At the PET-OMat-S (machine-learned potential) level, Fe$_{3}$AlSiGe [P4/mmm] (1:1 superlattice) shows an elastic constant C44 of 91.67 GPa, a Poisson's ratio (Hill average) of 0.280, a longitudinal speed of sound in a polycrystal of 6.781 km/s, a transverse speed of sound in a polycrystal of 3.750 km/s and an elastic Debye temperature of 553.4 K.
According to r2SCAN, TiTaCo [Fmmm] has a density of 10.65 g/cm³, a mean distance to the nearest neighbour of 2.547 Å, a lattice constant a of 5.038 Å, a lattice constant b of 8.413 Å, a lattice constant c of 8.471 Å and a mean distance from Ti to its 15 nearest neighbours of 2.947 Å.
According to LDA, Nb3TaTiMo2 [R-3m] (2 + 2 superlattice) has a calculated band gap of 0.00 eV.
According to TM, BaAg$_{2}$Sb$_{2}$ [I4/mmm] (remark: doubtful: it includes the strain energy of another functional's geometry) has an energy of formation of -0.48 eV/atom.